Simulation summary

When RuSbAs (Pmn21) is calculated with r2SCAN, the largest longitudinal e is 0.12 C/m², the largest longitudinal d is 0.7 pC/N, the largest shear d is 0.9 pC/N, the size of hydrostatic d is 0.2 pC/N, the largest longitudinal g is 2.6 mV m/N and the largest thickness coupling k2 is 0.0 %.